monoclinic GaNi4Ta(100) surface (space group C2/m, #12), 8.5 Å thick film by vdW-DF3-opt1 (remark: doubtful: it includes the strain energy of another functional's geometry) => specific surface energy 2.11 J/m²
trigonal Bi2AcLi2K(11-20) surface (space group P-3m1, #164), 4.9 Å thick film by HSE06 hybrid DFT => specific surface energy 0.49 J/m²
tetragonal MgS(101) surface (space group P4_2/mnm, #136), 10.5 Å thick film by vdW-DF-cx (remark: doubtful: it includes the strain energy of another functional's geometry) => specific surface energy 0.74 J/m²
tetragonal Ni8Mo(100) surface (space group I4/mmm, #139), 3.7 Å thick film by DFT (PBEsol) => specific surface energy 2.75 J/m²
rhombohedral AuCa2O2Br(11-20) surface (space group R-3m, #166), 9.4 Å thick film by r2SCAN meta-GGA => specific surface energy 0.75 J/m²
monoclinic Zr2HfCa3N6(100) surface (space group C2/m, #12), 7.0 Å thick film by DFT (PBEsol) => specific surface energy 1.08 J/m²
BaScAuS3 (space group P21/m), (010) surface, 3.9 Å film by r2SCAN meta-GGA => specific surface energy 0.38 J/m²
orthorhombic RuSr2KO5(100) surface (space group Immm, #71), 7.7 Å thick film by MACE-MPA-0 (machine-learned potential) (remark: not the ground state) => specific surface energy 0.70 J/m²
tetragonal AlTa4Ge(100) surface (space group I422, #97), 9.4 Å thick film by PET-OMAD-S (machine-learned potential) => specific surface energy 2.74 J/m²
Ag2Cu5 (space group I4/mmm), (100) surface, 4.1 Å film by DFT (PBEsol) => specific surface energy 1.62 J/m²
tetragonal RhNb2(100) surface (space group I4/mcm, #140), 12.4 Å thick film by r2SCAN meta-GGA => specific surface energy 2.50 J/m²
orthorhombic GaInAuCa(010) surface (space group Cmc2_1, #36), 5.3 Å thick film by DFT (PBEsol) => specific surface energy 0.82 J/m²
SnGe2SeTe2 (space group Cm), (010) surface, 8.4 Å film by DFT (PBEsol) (remark: doubtful: the k-mesh, or the interpolation on it, may be too coarse) => specific surface energy 0.28 J/m²
A15 W(311) surface, 5.9 Å thick film by r2SCAN meta-GGA => specific surface energy 3.83 J/m²; vs experimental value: W (Im-3m): mean surface energy 2.8 J/m² (crystal-vapor)
rhombohedral SnCdPb2Se4(11-20) surface (space group R3m, #160), 10.5 Å thick film by vdW-DF-cx (remark: doubtful: it includes the strain energy of another functional's geometry) => specific surface energy 0.53 J/m²
zinc-blende CdSe (space group F-43m), (110) surface, 6.5 Å film by r2SCAN+rVV10 (remark: doubtful: it includes the strain energy of another functional's geometry) => specific surface energy 0.49 J/m²
Zr5FePt2 (space group Pbam), (100) surface, 10.7 Å film by HSE06 hybrid DFT (remark: doubtful: it includes the strain energy of another functional's geometry) => specific surface energy 1.55 J/m²
hexagonal Sn2Ta(0001) surface (space group P6_222, #180), 7.4 Å thick film by optPBE-vdW (remark: doubtful: it includes the strain energy of another functional's geometry) => specific surface energy 1.28 J/m²
MnGa2O4 (space group C2/m), (110) surface, 5.7 Å film by DFT-LDA (remark: not the ground state; doubtful: it includes the strain energy of another functional's geometry) => specific surface energy 1.03 J/m²
IrTe5 (space group C2/m), (010) surface, 4.1 Å film by PET-OMat-S (machine-learned potential) => specific surface energy 0.33 J/m²
tetragonal PtVNb6(100) surface (space group I4/mmm, #139), 11.4 Å thick film by r2SCAN+SOC (remark: doubtful: it includes the strain energy of another functional's geometry) => specific surface energy 2.31 J/m²
tetragonal GaCuPt2Sr(100) surface (space group I-4m2, #119), 8.3 Å thick film by r2SCAN meta-GGA => specific surface energy 1.12 J/m²
YAuO2 (space group R-3m), (10-10) surface, 10.2 Å film by HISS (remark: doubtful: it includes the strain energy of another functional's geometry) => specific surface energy 2.15 J/m²
BaMgO2 (space group Pnma), (010) surface, 6.9 Å film by HISS (remark: doubtful: it includes the strain energy of another functional's geometry) => specific surface energy 0.82 J/m²